formula  space group  functional  calculated least direct gap [eV]
CuB5Se4  I-4  HSE  2.63